First-principles data

Calculations on Mg2PSe (Cm) with DFT (r2SCAN) yield an electron DOS mass m_de of 0.32 m_e, a conduction-band effective DOS at 300 K of 4.6e+18 per cm³, a gap to the next-higher conduction band of 0.93 eV, a m_h of 1.0 m_e, a hole density-of-states effective mass of 4.1 m_e and a 300 K effective density of valence-band states N_V of 2.1e+20 per cm³.